compound; space group; functional; compression modulus [GPa]
MnFeO3; Cc; r2SCAN+U; 188
Co4H; Pm-3m; DFT (r2SCAN); 207
Sr2TmRuO6; P2_1/c; DFT (r2SCAN); 157
Li5SbSe; P6_3/mmc; DFT (r2SCAN); 31
CrPoBr; P21/m; r2SCAN+rVV10; 28
L12 Ni3Ge; -; DFT (r2SCAN); 215
Rb3Ba5Ni4Ir4O24; P-6m2; DFT (r2SCAN); 103
HfNiH3; Cmcm; DFT (r2SCAN); 172
Fe3CoNi4B4; Aem2; DFT (r2SCAN); 254
FeInTh2AsO5; P2_1/m; DFT (r2SCAN); 135
Sr2Fe3RuSi4; P1; DFT (r2SCAN); 81
TlPm4Se3; I4/mmm; r2SCAN+rVV10; 73
KLi4Ba3H11; P2_12_12_1; DFT (r2SCAN); 32
BeCoAlO4; Pnma; r2SCAN+U; 246
NiTiTe2; P-3m1; r2SCAN+rVV10; 60
Pt2ZnIn; I4/mmm; r2SCAN+rVV10; 189